First-principles data

According to DFT (r2SCAN), trigonal K2Ca2Ge2O7 in No. 162 has a calculated band gap of 4.55 eV.

According to hybrid DFT (HSE06), tetragonal (PCl4)(Cl3) in No. 113 has a calculated band gap of 3.87 eV.

At the hybrid DFT (HSE06) level, trigonal Tl3Mg2CdF9 in No. 164 shows a calculated band gap of 5.05 eV.

According to hybrid DFT (HSE06), monoclinic K(H2SO4)(HSO4) in No. 14 has a calculated band gap of 7.73 eV.

According to DFT (r2SCAN), trigonal CaZn(SO4)2 in No. 147 has a calculated band gap of 5.98 eV.

According to hybrid DFT (HSE06), trigonal In3SeBr7 in No. 156 has a calculated band gap of 3.09 eV.

According to hybrid DFT (HSE06), Rb3AlF6 in C2/m has a calculated band gap of 8.52 eV.

According to DFT (r2SCAN), orthorhombic LuCd3 in No. 63 has a calculated band gap of 0.00 eV.